Calculated properties

Sb(0001) on rutile-structured SnO<sub>2</sub>(110) by r²SCAN+rVV10 -> metal–substrate distance 2.05 Å
Y–InAlAs<sub>2</sub>(110) interface by r²SCAN with HSE06 band edges (remark: this method failed a lab check: a barrier's change between two contacts on one III–V crystal; this method failed a lab check: a barrier's change between two nitrides or other such compounds on Si or Ge) -> electron Schottky barrier 0.261 eV, hole Schottky barrier 1.10 eV
vertical PdS<sub>2</sub>/HfS<sub>2</sub> heterostructure of monolayers by r²SCAN+rVV10 with HSE06 band edges (remark: this method failed a lab check: barrier for holes) -> hole barrier from HfS<sub>2</sub> into PdS<sub>2</sub> -0.636 eV
Fd-3m TiW(100) [bcc (100)] deposited on P3<sub>2</sub>21 SiO<sub>2</sub>(01-11) by r²SCAN+rVV10 with HSE06 band edges (remark: this method failed a lab check: a barrier's change between two metals on one substrate) -> electron Schottky barrier 2.68 eV, hole Schottky barrier 5.18 eV